Computed values

crystal  case  method  remark  result
S in place of one Al atom 2.3 Å below the Al-terminated θ-CuAl2(001) surface  S relaxes off the site  BEEF-vdW on rescaled rev-vdW-DF2 geometries  the same calculation in rev-vdW-DF2 missed its lab check on pure metals; metastable, as the impurity lies over 1 eV lower away from the site  substitution energy (S taken from gaseous H2S minus H2, Al returned to solid Al) 0.69 eV; segregation energy (from the like site 4.7 Å deep, negative if this site is favored) 0.01 eV
substitutional W at the Ti site 1.8 Å below the Si-terminated C54-TiSi2(111) surface  lattice constants ordered a < b < c  rev-vdW-DF2  this method missed its lab check on pure metals; the clean surface is partly reconstructed  substitution energy (W taken from solid W, Ti returned to solid Ti) 1.22 eV; segregation energy (from the like site 4.7 Å deep, negative if this site is favored) 0.40 eV
B in place of one Si atom 0.4 Å below the Si-terminated NbSi2(10-12) surface  B relaxes off the site  rev-vdW-DF2  this method missed its lab check on pure metals  substitution energy (B taken from gaseous BH3 minus 3/2 H2, Si returned to solid Si) -0.17 eV; segregation energy (from the like site 4.1 Å deep, negative if this site is favored) -0.75 eV
substitutional Al at the Co site 4.3 Å below the Co/Si-terminated CoSi(100) surface  -  rev-vdW-DF2  this method missed its lab check on pure metals; the clean slab may be magnetic  substitution energy (Al taken from solid Al, Co returned to ferromagnetic solid Co) 1.65 eV
phosphorus incorporated substitutionally at one lattice site 1.9 Å into ferromagnetic cobalt from its (0001) surface  -  RPBE on rescaled rev-vdW-DF2 geometries  the same calculation in rev-vdW-DF2 missed its lab check on pure metals  substitution energy (P taken from gaseous PH3 minus 3/2 H2, Co returned to ferromagnetic solid Co) -0.11 eV; segregation energy (from the like site 4.0 Å deep, negative if this site is favored) 0.19 eV
Mo(110) slab with a single C-for-Mo substitution at 4.4 Å depth  off-site relaxation of C  RPBE on rescaled rev-vdW-DF2 geometries  the same calculation in rev-vdW-DF2 missed its lab check on pure metals  substitution energy (C taken from gaseous CH4 minus 2 H2, Mo returned to solid Mo) 3.96 eV
Rh(110) slab with a single Cu-for-Rh substitution at 1.2 Å depth  -  r2SCAN+rVV10 on rescaled rev-vdW-DF2 geometries  the same calculation in rev-vdW-DF2 missed its lab check on pure metals  substitution energy (Cu taken from solid Cu, Rh returned to solid Rh) 0.17 eV; segregation energy (from the like site 5.2 Å deep, negative if this site is favored) -0.09 eV
hydrogen incorporated at one Si lattice site 4.6 Å beneath the NiSi2(111) surface (Si-terminated)  H sits at the side of the vacancy, whose formation is included  RPBE on rescaled rev-vdW-DF2 geometries  the same calculation in rev-vdW-DF2 missed its lab check on pure metals  substitution energy (H taken from gaseous ½ H2, Si returned to solid Si) 1.14 eV
W(100) slab with a single P-for-W substitution at 4.6 Å depth  -  r2SCAN+rVV10 on rescaled rev-vdW-DF2 geometries  the same calculation in rev-vdW-DF2 missed its lab check on pure metals  substitution energy (P taken from gaseous PH3 minus 3/2 H2, W returned to solid W) 1.82 eV
Ta(110) slab with a single Ni-for-Ta substitution at 4.6 Å depth  -  RPBE on rescaled rev-vdW-DF2 geometries  the same calculation in rev-vdW-DF2 missed its lab check on pure metals  substitution energy (Ni taken from ferromagnetic solid Ni, Ta returned to solid Ta) -0.02 eV
substitutional Ge at the Al site 2.2 Å below the Al/Ir-terminated IrAl(110) surface  -  RPBE on rescaled rev-vdW-DF2 geometries  the same calculation in rev-vdW-DF2 missed its lab check on pure metals  substitution energy (Ge taken from solid Ge, Al returned to solid Al) 1.73 eV; segregation energy (from the like site 4.4 Å deep, negative if this site is favored) -0.36 eV
O incorporated at one Si lattice site lying 2.1 Å under the mixed Ru/Si termination of CsCl-type RuSi(110)  off-site relaxation of O  BEEF-vdW on rescaled rev-vdW-DF2 geometries  the same calculation in rev-vdW-DF2 missed its lab check on pure metals; metastable, as the impurity lies over 1 eV lower away from the site  substitution energy (O taken from gaseous H2O minus H2, Si returned to solid Si) 4.29 eV; segregation energy (from the like site 4.2 Å deep, negative if this site is favored) 0.67 eV